Calculations on the (11-20) face of CdInPS in R3m, #160 (film 8.3 angstroms in thickness) with AM05 yield an IP of 5.57 eV.

With DFT-PBEsol, we obtain for nitrogen at the oxygen position in palladium(II) oxide chloride (Pd<sub>2</sub>OCl<sub>2</sub>) in I4<sub>1</sub>/amd, #141 (12.5% N doping) (remark: doubtful: the moment doesn't fit the electron count, so bands are partly filled on this k-mesh) a total magnetic moment per cell of 0.816 μ_B and a largest on-site spin moment of 0.073 μ_B.

With DFT-HSE06, we obtain for VH<sub>4</sub>O<sub>2</sub>I<sub>2</sub> in C2/m, #12 a largest on-site spin moment of 2.218 μ_B.

Calculations on AuCuSnBi in P3m1, #156 with DFT-r2SCAN (remark: doubtful) yield an average electron speed at the Fermi level of 8.304 10⁵ m/s.

Calculations on the (100) face of Mg<sub>8</sub>Bi in I4/mmm, #139 (film 14.6 angstroms in thickness) with WC yield a DOS near E<sub>F</sub> (about ±0.2 eV) of 0.395 states/eV per atom.

Calculations on the (110) face of beta-silyl rubidium (film 14.0 angstroms in thickness) with DFT (LDA) yield a CBM depth below vacuum of 2.10 eV.

Calculations on the (100) surface of Zr8Cu in I4/mmm (4.7 Å film) with EAM (force field) yield a surface energy γ of 1.45 J/m^2.

With DFT-r2SCAN, we obtain for the (10-10) face of Hf<sub>6</sub>GeAs<sub>2</sub> in P-62m, #189 (film 18.7 angstroms in thickness) a calculated band gap E<sub>g</sub> of 0.00 eV.

With WC, we obtain for the (11-20) face of Au<sub>3</sub>Ag<sub>3</sub>In<sub>2</sub> in P3m1, #156 (film 4.4 angstroms in thickness) a calculated band gap E<sub>g</sub> of 0.00 eV.

With r2SCAN+D3(BJ), we obtain for a two-dimensional crystal of ordered ZrS<sub>0.5</sub>SeTe<sub>0.5</sub> in Cm, #8 (layer number N = 1) a ΔE<sub>f</sub> of -1.43 eV/atom.

Calculations on ZrNbMn<sub>4</sub> in P-3m1, #164 with HISS (remark: doubtful: the cells may be in different spin or electronic states, so their differences needn't come from the stated change) yield a volume per atom of 18.3 Å3/atom.

With PET-MAD-S 1.6 (machine-learned potential), we obtain for the (100) face of CaBe2Ge2-type SrPd<sub>2</sub>Sb<sub>2</sub> (film 9.3 angstroms in thickness) a surface energy γ of 0.69 J/m^2.